{"formula": "GaAs", "case": "K substituting for Ga, charge -2, K relaxed off the site", "xc": "r2SCAN + T-matrix", "remark": "not checked against measurements; the defect's scattering is probably a little low; a charged defect's resonance can depend on the cell's size; rough, as an atom is too loosely held to be harmonic", "frequency of the lowest phonon-scattering resonance, sharp or broad, determined from scattering phase shifts [THz]": 1.2}
{"formula": "AlN", "case": "Fe in an interstitial position, neutral, 2 unpaired electrons", "xc": "HSE06 (partly with r2SCAN force constants) + T-matrix", "remark": "not checked against measurements; leaves out scattering by the defect's spin or reorientation", "frequency of the lowest phonon-scattering resonance, sharp or broad, determined from scattering phase shifts [THz]": 4.0}
{"formula": "α-Al2O3", "case": "C substituting for Al, neutral, 1 unpaired electron, C relaxed off the site", "xc": "HSE06 (partly with r2SCAN force constants) + T-matrix", "remark": "not checked against measurements; leaves out scattering by the defect's spin or reorientation", "frequency of the lowest phonon-scattering resonance, sharp or broad, determined from scattering phase shifts [THz]": 8.6}
{"formula": "4H-SiC", "sg": "P63mc", "case": "As substituting for Si, 4H polytype, quasi-cubic (k) Si site, charge +1", "xc": "HSE06 (partly with r2SCAN force constants) + T-matrix", "remark": "not checked against measurements; the defect's scattering is probably a little low; a charged defect's resonance can depend on the cell's size", "frequency of the lowest phonon-scattering resonance, sharp or broad, determined from scattering phase shifts [THz]": 7.4}
{"formula": "Si", "case": "Er on a lattice site, charge -1, Er relaxed off the site", "xc": "PBEsol (partly with r2SCAN force constants) + T-matrix", "remark": "not checked against measurements; from a small supercell, whose images affect the defect strongly; rough, as it relaxed to another structure than r2SCAN's; that move may be an artifact of one k-point; rough, as its distortion may be an artifact of one k-point", "frequency of the lowest phonon-scattering resonance, sharp or broad, determined from scattering phase shifts [THz]": 1.1}
{"formula": "tetragonal rutile SnO2", "case": "In substituting for Sn, charge -1", "xc": "r2SCAN + T-matrix", "remark": "not checked against measurements; the defect's scattering is probably a little low; a charged defect's resonance can depend on the cell's size", "frequency of the lowest phonon-scattering resonance, sharp or broad, determined from scattering phase shifts [THz]": 6.9}
{"formula": "InAs", "case": "Mg substituting for In, charge -1", "xc": "HSE06 (partly with r2SCAN force constants) + T-matrix", "remark": "not checked against measurements; the defect's scattering is probably a little low; a charged defect's resonance can depend on the cell's size; the change in the bonds probably reaches beyond the atoms calculated", "frequency of the lowest phonon-scattering resonance, sharp or broad, determined from scattering phase shifts [THz]": 2.4}
{"formula": "InP", "case": "I substituting for P, charge +2", "xc": "HSE06 (partly with r2SCAN force constants) + T-matrix", "remark": "not checked against measurements; the defect's scattering is probably a little low; a charged defect's resonance can depend on the cell's size", "frequency of the lowest phonon-scattering resonance, sharp or broad, determined from scattering phase shifts [THz]": 3.1}